PBE gives rock-salt TaC (Fm-3m) a density of states within about 0.2 eV of the Fermi level of 0.319 states/eV per atom and a mean Fermi velocity of 9.500 10⁵ m/s.
LDA predicts that diamond-cubic Ge (Fd-3m) has a density of states within about 0.2 eV of the Fermi level of 0.015 states/eV per atom.
PBE predicts that SmLa (R-3m) (+1.5% uniaxial strain along [1-100]) has a density of states within about 0.2 eV of the Fermi level of 4.437 states/eV per atom, a spin polarisation near the Fermi level of 64.85 %, a largest spin moment on one atom of 5.633 μB, an energy relative to the unstrained cell of 0.685 meV/atom and a uniaxial stress, positive in tension of 0.537 GPa.
PBE predicts that CaGe2 (calcium digermanide) (P63mc) (+3% biaxial strain in the (0001) plane) has a density of states within about 0.2 eV of the Fermi level of 0.134 states/eV per atom, an energy relative to the unstrained cell of 13.76 meV/atom and a mean in-plane stress, positive in tension of 2.897 GPa.
RPBE gives MnCoNiAl (P4mm) (+0.75% shear strain between [110] and [001]) a density of states within about 0.2 eV of the Fermi level of 0.458 states/eV per atom, a spin polarisation near the Fermi level of 28.34 % and a largest spin moment on one atom of 3.094 μB.
MS2 predicts that Li2CuAlAs2 (R3m) (at 10 GPa) has a density of states within about 0.2 eV of the Fermi level of 0.066 states/eV per atom.
revPBE gives Fe2PtNiB2 (Fmm2) a density of states within about 0.2 eV of the Fermi level of 0.691 states/eV per atom, a spin polarisation near the Fermi level of -31.77 % and a largest spin moment on one atom of 2.207 μB.
r2SCAN gives NiGeC (F-43m) a density of states within about 0.2 eV of the Fermi level of 0.364 states/eV per atom and a mean Fermi velocity of 5.634 10⁵ m/s.
TPSS predicts that rock-salt vanadium nitride has a density of states within about 0.2 eV of the Fermi level of 0.833 states/eV per atom and a mean Fermi velocity of 4.261 10⁵ m/s.
PBEsol predicts that ordered Cd0.5Zn0.5Te (P4/mmm) has a density of states within about 0.2 eV of the Fermi level of 0.476 states/eV per atom and a mean Fermi velocity of 5.473 10⁵ m/s.
Measurements on Ag (Fm-3m) find a shear modulus of 28 GPa (single crystal), a Young's modulus of 76 GPa (fcc, annealed), a C11 of 120 GPa (fcc, single crystal, 298 K) and a C12 of 93.4 GPa (single crystal, 293 K). PBE predicts that fcc silver has a density of states within about 0.2 eV of the Fermi level of 0.275 states/eV per atom, a mean Fermi velocity of 13.94 10⁵ m/s, a shear modulus (Hill average) of 25.92 GPa, a Young's modulus (Hill average) of 70.74 GPa, an elastic constant C11 of 101.4 GPa and an elastic constant C12 of 80.04 GPa.
r2SCAN predicts that In2NAs (P-4m2) (on the lattice of In2NP) (remark: doubtful) has a density of states within about 0.2 eV of the Fermi level of 0.082 states/eV per atom.
LDA gives TiTaCSi (R3m) a density of states within about 0.2 eV of the Fermi level of 0.607 states/eV per atom and a mean Fermi velocity of 4.264 10⁵ m/s.
PBE gives MoGeC2 (P3m1) a density of states within about 0.2 eV of the Fermi level of 0.427 states/eV per atom.
LDA predicts that TiMoN2 (P-6m2) (-1.5% biaxial strain in the (0001) plane) has a density of states within about 0.2 eV of the Fermi level of 0.543 states/eV per atom.
LDA gives Sn3CGe2 (P3m1) a density of states within about 0.2 eV of the Fermi level of 0.116 states/eV per atom.
PBEsol predicts that PdPt2NiSi4 (Pm) has a density of states within about 0.2 eV of the Fermi level of 0.269 states/eV per atom.
PBEsol gives Sr2HfRuO6 (I4/m) (on the lattice of Sr2TiRuO6) a density of states within about 0.2 eV of the Fermi level of 0.253 states/eV per atom and a spin polarisation near the Fermi level of -86.79 %.
r2SCAN gives GeC (germanium carbide) (Fm-3m) (on the lattice of SiC) a density of states within about 0.2 eV of the Fermi level of 0.216 states/eV per atom and a mean Fermi velocity of 6.792 10⁵ m/s.
PBEsol gives fluorite-type cobalt disilicide (Fm-3m) (-3% uniaxial strain along [111], other dimensions held) a density of states within about 0.2 eV of the Fermi level of 0.328 states/eV per atom, a mean Fermi velocity of 7.596 10⁵ m/s and a uniaxial stress, positive in tension of -10.85 GPa.
WC gives Sc2PI (Fmmm) (at 3 GPa) a density of states within about 0.2 eV of the Fermi level of 0.608 states/eV per atom.
PBE gives ordered Mo3Al0.5In0.5 (Pm-3) a density of states within about 0.2 eV of the Fermi level of 0.505 states/eV per atom.
rev-vdW-DF2 predicts that TiMoSeTe3 (P3m1) (-1.5% uniaxial strain along [11-20]) has a density of states within about 0.2 eV of the Fermi level of 0.344 states/eV per atom, an energy relative to the unstrained cell of 0.820 meV/atom and a uniaxial stress, positive in tension of -0.579 GPa.
WC predicts that delta′-niobium nitride (started as P63/mmc) has a density of states within about 0.2 eV of the Fermi level of 0.209 states/eV per atom and a mean Fermi velocity of 4.530 10⁵ m/s.